| Formula | Symmetry | System | Method | V_0 (PBEsol) [A^3/atom] | PBEsol formation enthalpy ΔH_f at 0 K [eV atom⁻¹] | Maximum local magnetic moment (PBEsol) [μB] |
|---|---|---|---|---|---|---|
| NiOs2Ir2 | I4/mmm | compare: elements | PBEsol | 13.32 | 0.047 | 0.00 |